According to harmonic transition-state theory on RPBE//rev-vdW-DF2, H2* → 2 H* on SiCl-precovered Mo(321) (5.4 SiCl/nm²) (1.11 nm² cell) (remark: an adsorbed state may be short-lived; it may split as it lands; the layer is metastable) has a log10 k_f(200 °C) in s⁻¹ of 11.9, a log10 k_f(300 °C) in s⁻¹ of 12.1 and a log10 k_f(400 °C) in s⁻¹ of 12.2.